Simulation summary

Li₄CrSiO₆ (C2) | r2SCAN+U | electron mass in a direction 6° away from the perpendicular to the b–c plane: 3.8 m0 | electron effective mass at 6° from the c axis: 12 m0 | me*[010]: 14 m0
NiGaGe (R-3m) | r²SCAN | CIELAB lightness L*: 75 | a*: -2 | CIELAB yellow-blue coordinate b*: -16 | chroma C*: 16
In3NpF7 (Cm) | r2SCAN shifted to the HSE06 gap | long-wavelength refractive index: 1.87 | electronic contribution to the dielectric constant: 3.49 | real part of the complex refractive index at 589 nm: 1.96 | long-wavelength Δn: 0.140 | birefringence value (Δn) at λ = 589 nm: 0.182 | E_onset (direct absorption, α = 1/μm): 2.69 eV
CrV₃Sb₂(PO₄)₆ (P1) | r2SCAN+U | depth of the opposite-spin VBM below the overall VBM: 0.09 eV | opposite-spin conduction band edge above the CBM: 0.20 eV
LiAgMnCl₆ (P-31c) | r2SCAN+U | average partial charge on lithium by Bader partitioning: 0.91 e | average partial charge on silver by Bader partitioning: 0.77 e | average partial charge on manganese by Bader partitioning: 1.64 e | average partial charge on chlorine by Bader partitioning: -0.55 e
Rb2RuBr2Cl4 (I4/mmm) | r2SCAN+rVV10 | VB1–VB2 splitting in the spin channel of the VBM: 0.52 eV
Pd₄SnSb₃ (Imm2) | r²SCAN | unscreened Drude plasma energy: 5.85 eV | minimum principal-axis bare plasma energy ħω_p,min: 5.39 eV | lowest plasmon excitation energy: 15.40 eV | plasmonic quality factor −ε1/ε2 at 633 nm: 0.81 | αs (opaque sample): 30 % | daylight transmittance of a 10 nm film: 29 %
PtCuAu (I4mm) | r²SCAN | worst-axis resistivity scaling figure of merit ρ0 × λ: 10.8 ×10⁻¹⁶ Ω m²
CdIn₂Po₄ (I-4) | r2SCAN+rVV10 | conduction-band effective mass: 0.04 m0
LiAl(NH2)4 (P21/c) | r2SCAN+rVV10 | elastic tensor component C46: -0.2 GPa
CuMnScSe₃ (P2₁/m) | r²SCAN (remark: elastically unstable) | elastic tensor component C44: 11.0 GPa | elastic tensor component C55: 30.9 GPa | elastic tensor component C66: -0.7 GPa | elastic tensor component C15: -0.8 GPa | elastic tensor component C25: -0.2 GPa | elastic tensor component C35: -1.4 GPa
TiMo₅Si₂ (P-4m2) | r²SCAN | formation enthalpy: -0.44 eV/atom